{"compound": "Al-doped Si (Fd-3m, 3.12 at.% substitutional Al, 1.5×10²¹ cm⁻³)", "system": "periodic dopants in charge state q = 0, undoped lattice parameters from r2SCAN, w/o SOC", "method": "HSE06 on r2SCAN geometries", "remark": "not checked against measurements", "Fermi level below the valence band edge [eV]": 0.353, "Fermi level below the conduction band edge [eV]": 1.367}
{"compound": "a-InGaZnO₄ cooled at a rate of 270 × 10¹² K/s", "system": "Zn atom (bonded to 4 O and 1 H; to 4 O without the defect; 1.99 Å from the defect) at interstitial H (charge -1; as H on metal; nearest metals In at 1.8 Å, Zn at 2.0 Å, Zn at 2.5 Å, Ga at 3.2 Å and Zn at 3.2 Å)", "method": "r²SCAN", "remark": "such values missed their lab check; a learned potential made the glass; usually not the lowest form at this charge; includes a lasting rearrangement of the glass", "quadrupole coupling C_Q of ⁶⁷Zn [MHz]": 26.8, "field-gradient asymmetry η": 0.69}
{"compound": "Si(100)-(2×1), with one OH and one H on each dimer, and every OH on the same side of the row", "system": "etch step (*Si)2(*SiH)Si(OH) + H2O(g) + H2O(g) → (*Si)(*SiH)Si(OH)2 + *SiH + H2O(g) (H2O breaking the Si-Si back bond, with a second H2O as the proton's relay), 1.18 nm² cell", "method": "HSE06-D3(BJ)//r2SCAN+rVV10", "remark": "r2SCAN+rVV10 missed its lab check on barriers; a higher saddle may lie on the way", "activation barrier (from the adsorbed state) [eV]": 1.89, "transition-state energy (relative to the separated reactants) [eV]": 0.59, "reverse barrier (from the adsorbed products) [eV]": 1.36}
{"compound": "one Ni atom on free-standing monolayer h-BN with a single B vacancy", "system": "where it lands, in a periodic sheet of 71 atoms", "method": "r2SCAN+rVV10", "highest filled level relative to the vacuum (on the atom's side) [eV]": -5.19, "lowest empty level relative to the vacuum (on the atom's side) [eV]": -4.60}
{"compound": "B atom transfer from adsorbed BBB to the Si-terminated NbSi₂(101̄2) surface, leaving B2*", "method": "harmonic transition-state theory on RPBE//rev-vdW-DF2", "remark": "the surface itself rearranges; the saddle has no imaginary mode on a rigid slab", "log10 of the forward rate constant in s⁻¹ (200 °C)": 8.2, "log10 of the forward rate constant in s⁻¹ (300 °C)": 9.1, "log10 of the forward rate constant in s⁻¹ (400 °C)": 9.6}
{"compound": "bare C54-phase TiSi₂(001)", "system": "(dimethylamino)trimethylsilane adsorbed, A = 1.57 nm² per cell", "method": "optB88-vdW//r2SCAN+rVV10", "remark": "not checked against measurements; includes a rearrangement of the surface; the slab has a lower form", "molecular adsorption energy (negative if bound) [eV]": -1.23}
{"compound": "ZrO₂:Co (Pca2₁, 6.25% cation-site substitution, 3.12% of O sites vacant for charge balance)", "system": "zero external stress, one Zr₃₀Co₂O₆₂ SQS supercell, one domain, index 1 for the long axis and 3 for the polar axis, pointing along P relative to fluorite", "method": "r2SCAN+rVV10", "clamped-ion piezoelectric constant e33 [C/m²]": 0.58, "internal-strain part of the piezoelectric constant e33 [C/m²]": -1.90, "clamped-ion elastic constant C33 [GPa]": 411}
{"compound": "reaction TiF4* + Al* → TiF3* + AlF* on Al-terminated γ-TiAl(110)", "method": "harmonic transition-state theory on r2SCAN+rVV10//rev-vdW-DF2", "remark": "the same calculation in rev-vdW-DF2 missed its lab check on barriers; the saddle is only one stage's, and another may be higher; DFT didn't follow the whole path; the slab's lower magnetic state isn't used", "log10 of the forward rate constant in s⁻¹ (200 °C, per site at unit coverages)": 7.8, "log10 of the forward rate constant in s⁻¹ (300 °C, per site at unit coverages)": 8.7, "log10 of the forward rate constant in s⁻¹ (400 °C, per site at unit coverages)": 9.3}
{"compound": "surface reaction CH₂C(ads) + O(ads) → CHC(ads) + OH(ads) on Ru(101̄1)", "method": "harmonic transition-state theory on r2SCAN+rVV10//rev-vdW-DF2", "remark": "the same calculation in rev-vdW-DF2 missed its lab check on barriers", "log10 of the forward rate constant in s⁻¹ (200 °C, per site at unit coverages)": 0.0, "log10 of the forward rate constant in s⁻¹ (300 °C, per site at unit coverages)": 2.2, "log10 of the forward rate constant in s⁻¹ (400 °C, per site at unit coverages)": 3.8, "log10 of the backward rate constant in s⁻¹ (300 °C, per site at unit coverages)": 3.4}
{"compound": "magnesia", "system": "C-for-O substitution (C(O)), charge +2, spin 1, about C2v symmetry, nucleus: O with 1 C at 1.39 Å and 4 Mg at 1.96 to 2.38 Å, 1.39 Å from the atom with the most spin", "method": "r2SCAN on HSE06 geometries", "remark": "this charge is never the stable one", "quadrupole coupling eQVzz/h of ¹⁷O [MHz]": -8.16, "net spin on the atom (in its Voronoi cell) [electrons]": 0.256}
{"compound": "amorphous indium gallium zinc oxide (In:Ga:Zn = 1:1:2 in atomic ratio) with interstitial hydrogen", "system": "sample #4 (162 atoms), Fermi level at the CBM, relative to ½H₂", "method": "DD-PBE0", "remark": "a learned potential made the glass; not checked against measurements", "formation energy at the most stable site (charge +1) [eV]": -0.88, "formation energy at the most stable site (charge -1, counting only the hydride at -1) [eV]": 0.10}
{"compound": "uncovered (111) face of copper", "system": "Ge atom (bonded to 3 H, and to 3 Cu of the surface; one of 2 alike) of intact adsorbed Ge2H6, coverage 1.14 × 10¹⁴ cm⁻²", "method": "RPBE ΔSCF on r2SCAN+rVV10 geometries", "remark": "its lab check passed, but had no case like this; partly dissociated, with a bond stretched by over 18%; a 3p hole stands in for the 3d one; at best metastable, as a reacted form is lower", "core-level Ge 3d5/2 binding energy (from the Fermi level, calibrated to one measured line) [eV]": 29.52}
{"compound": "gas-phase ion-pair formation e⁻ + Hf(NMe2)(OEt) → Hf(OEt)⁺ + NMe2⁻ + e⁻", "method": "B2GP-PLYP-D3(BJ)//ωB97X-D3(BJ)", "remark": "not checked against measurements", "thermochemical threshold energy at 0 K [eV]": 9.46}
{"compound": "O-for-S substitution in a freestanding 2H-phase MoS₂ monolayer", "method": "HSE", "remark": "not checked against measurements", "formation energy when neutral (from O2 gas and α-S) [eV]": -1.01}
{"compound": "Cu⁻ + O₂CH channel in DEA to Cu(O₂CH) in the gas phase", "method": "B2GP-PLYP-D3(BJ)//ωB97X-D3(BJ)", "remark": "not checked against measurements", "thermochemical threshold energy at 0 K [eV]": 2.64}
{"compound": "cleavage of the Si–Si bond in the Si cluster model SiH(SiH₃)₂-SiH₃ by aqueous NH₂O⁻", "system": "with 3 extra explicit water molecules and 1 M etchant, via an associative route other than the lowest route identified", "method": "ωB97M-V/C-PCM//B3LYP-D4", "remark": "this method missed its lab check", "Gibbs energy barrier at 25 °C (largest rise from the reactants or any minimum reached first) [kJ/mol]": 75.5}
{"compound": "interstitial H in a stack of orthorhombic Hf0.5Zr0.5O2 between W(001) electrodes", "system": "3.0 Å inside the electrode from interface 1, 7.5×10¹³ per cm²", "method": "HSE", "remark": "one site in one model; not checked against measurements", "formation energy at the electrode's Fermi level (against H2 molecules) [eV]": 0.52}
{"compound": "uncovered (111) face of platinum", "system": "surface Pt atom (bonded to 9 Pt, and to O of the adsorbate; 0.1 Å above the adsorbate-free surface's top heavy atom) beside the adsorbed product of the step MoO2Cl2 → MoO2Cl* + Cl*, coverage 0.94 × 10¹⁴ cm⁻²", "method": "PBEsol ΔSCF on r2SCAN+rVV10 geometries", "remark": "its lab check passed, but had no case like this; the program warned about the relaxation's electronic state; the product may have lower forms", "core-level Pt 4f7/2 binding energy (from the Fermi level, calibrated to one measured line) [eV]": 71.24, "core-level Pt 4f7/2 binding-energy shift (relative to the substrate's own line) [eV]": 0.18}
{"compound": "an isolated pair of neutral Se and Lu atoms", "system": "lowest electronic state found, head-on collision, by centre-of-mass energy", "method": "scalar-relativistic ωB97M-V", "remark": "not checked against measurements", "distance of closest approach (at 1 eV) [Å]": 1.850, "distance of closest approach (at 3 eV) [Å]": 1.787, "distance of closest approach (at 10 eV) [Å]": 1.639, "distance of closest approach (at 30 eV) [Å]": 1.422, "distance of closest approach (at 100 eV) [Å]": 1.144, "distance of closest approach (at 300 eV) [Å]": 0.902}
{"compound": "amorphous indium gallium zinc oxide (In:Ga:Zn = 4:1:1 in atomic ratio) with interstitial oxygen", "system": "at a site where it rests at charge 0 as a peroxide ion, with O bonded to In at 2.16 Å, In at 2.18 Å, and O bonded to Zn at 2.07 Å, In at 2.32 Å, In at 2.40 Å, Fermi level at the conduction band minimum, against ½O2", "method": "HISS", "remark": "a learned potential made the glass; not checked against measurements, and a related check on crystals missed; a single hole may be bound too weakly; one site in one model", "formation energy (charge -1) [eV]": -0.30}
{"compound": "θ-aluminium oxide", "system": "Al vacancy defect neighboring a Ge-for-Al substitution (Vac(Al)–Ge(Al)), lowest-energy state along the hop path", "method": "r²SCAN", "remark": "not checked against measurements", "lowest principal value of the elastic dipole (positive if it expands the crystal) (charge -2, Fermi level at the valence band top) [eV]": -11.2, "middle principal value of the elastic dipole (positive if it expands the crystal) (charge -2, Fermi level at the valence band top) [eV]": 7.9, "highest principal value of the elastic dipole (positive if it expands the crystal) (charge -2, Fermi level at the valence band top) [eV]": 8.6}
{"compound": "SiF4 adsorbed on Si-terminated NiSi2(111)", "method": "r2SCAN+rVV10//rev-vdW-DF2", "remark": "the same calculation in rev-vdW-DF2 missed its lab check", "adsorption energy (negative if bound) [eV]": -0.25, "formation energy (against HF(g), SiH4(g) and H2(g)) [eV]": -5.78}
{"compound": "the gas-phase ion-pair formation e⁻ + BMe2Br → BMe2⁺ + Br⁻ + e⁻", "method": "r2SCAN-D4//ωB97X-D3(BJ)", "remark": "not checked against measurements", "thermochemical threshold energy at 0 K [eV]": 7.25}
{"compound": "amorphous oxide with a metal composition of In:Ga:Zn = 1:1:4", "system": "Ga atom (neighbours O at 1.83, 1.86 and 1.92 Å; H at 1.56 Å; nearest metal Zn at 2.85 Å; 1.56 Å from the defect) at interstitial H (charge -1; as H on metal; nearest metals Ga at 1.6 Å, Zn at 2.6 Å, Zn at 2.9 Å, Zn at 3.0 Å and Zn at 3.0 Å)", "method": "HSE06 ΔSCF on r2SCAN geometries", "remark": "not checked against measurements; a learned potential made the glass; usually not the lowest form at this charge; without the cell's charged background, about 0.2 eV higher per unit of positive charge", "core-level Ga 2p binding-energy shift (relative to its element's mean in the defect-free film) [eV]": -0.10}